First-principles data

| crystal | symmetry | case | functional | E_vac − EF [eV] |
|---|---|---|---|---|
| NbVN2 | P3m1, trigonal | (11-20) surface, 7.7 Å film | DFT (PBEsol) | 3.90 |